Q: What does r²SCAN give for a (101)-oriented triclinic Ti2O(PO4)2 surface [P-1] (O termination above O, P, 2 O, OP and 2 O)?
A: The energy of occupied surface states above the valence band maximum is 1.48 eV and the direction-averaged surface stress (tensile positive) is 0.2 N/m.

Task: estimate the r²SCAN result for a (101)-oriented Rh2O3(II)-type alumina surface (O termination above Al).
Answer: energy of occupied surface states above the valence band maximum 0.51 eV, offset of the empty surface band minimum below the bulk CBM 0.71 eV and direction-averaged surface stress (tensile positive) -3.2 N/m